Task: estimate the r2SCAN result for Al<sub>12</sub>Ru [Im-3].
Answer: interband part of Im ε(ω) at a photon energy of 0.5 eV 63, interband part of Im ε(ω) at a photon energy of 0.75 eV 53, interband part of Im ε(ω) at a photon energy of 1 eV 60, interband part of Im ε(ω) at a photon energy of 1.25 eV 70, interband part of Im ε(ω) at a photon energy of 1.5 eV 57 and interband part of Im ε(ω) at a photon energy of 2 eV 46

Task: estimate the r2SCAN result for Ni<sub>4</sub>LaSrSi<sub>2</sub> [P-6m2].
Answer: interband part of Im ε(ω) at a photon energy of 0.5 eV 27, interband part of Im ε(ω) at a photon energy of 0.75 eV 27, interband part of Im ε(ω) at a photon energy of 1 eV 16, interband part of Im ε(ω) at a photon energy of 1.25 eV 16, interband part of Im ε(ω) at a photon energy of 1.5 eV 13 and interband part of Im ε(ω) at a photon energy of 2 eV 12

Task: estimate the r2SCAN result for Sc4BiAsSe2 [P2/m].
Answer: interband part of Im ε(ω) at a photon energy of 0.5 eV 9.8, interband part of Im ε(ω) at a photon energy of 0.75 eV 5.8, interband part of Im ε(ω) at a photon energy of 1 eV 10, interband part of Im ε(ω) at a photon energy of 1.25 eV 9.1, interband part of Im ε(ω) at a photon energy of 1.5 eV 8.9 and interband part of Im ε(ω) at a photon energy of 2 eV 9.0

Q: What does r2SCAN give for Sn<sub>4</sub>Ag<sub>4</sub>Ca<sub>3</sub> [Immm]?
A: The interband part of Im ε(ω) at a photon energy of 3 eV is 11 and the interband part of Im ε(ω) at a photon energy of 5 eV is 5.1.

Q: What does r2SCAN give for Pd8SiP2 [C2/m]?
A: The interband part of Im ε(ω) at a photon energy of 3 eV is 11 and the interband part of Im ε(ω) at a photon energy of 5 eV is 7.3.

Task: estimate the r2SCAN result for Pd<sub>5</sub>Ca<sub>2</sub>Ge<sub>2</sub> [P4/mmm].
Answer: interband part of Im ε(ω) at a photon energy of 0.5 eV 61, interband part of Im ε(ω) at a photon energy of 0.75 eV 44, interband part of Im ε(ω) at a photon energy of 1 eV 30, interband part of Im ε(ω) at a photon energy of 1.25 eV 33, interband part of Im ε(ω) at a photon energy of 1.5 eV 21 and interband part of Im ε(ω) at a photon energy of 2 eV 17

Task: estimate the r2SCAN+rVV10 result for In<sub>3</sub>Se [Imma].
Answer: interband part of Im ε(ω) at a photon energy of 3 eV 17 and interband part of Im ε(ω) at a photon energy of 5 eV 4.6

Q: What does r2SCAN give for IrNdGe<sub>2</sub> [Immm]?
A: The interband part of Im ε(ω) at a photon energy of 3 eV is 14 and the interband part of Im ε(ω) at a photon energy of 5 eV is 11.